At the DFT (PBEsol) level, RuOsTe4 [P2/m, No. 10] shows a compression modulus of 129 GPa.
At the DFT (PBEsol) level, Ti2Co2NiSi4 [P-3m1, No. 164] shows a compression modulus of 172 GPa.
At the SevenNet-l3i5 (machine-learned potential) level, Ta3WAs4 [Cc] (remark: doubtful: it relaxed to a cell whose proportions differ from the given one's by over 8%) shows a compression modulus of 151 GPa.
According to MACE-MPA-0 (machine-learned potential), In2GaAl2B3P8 [P222] has a compression modulus of 84 GPa.